DFT results

an extra Ir atom in amorphous SiO2 of low density, charge -1, mean over cells' lowest sites by r²SCAN (remark: this method missed its lab check; the glass is a bond-switching model) → minimum interatomic distance to Ir 1.94 angstrom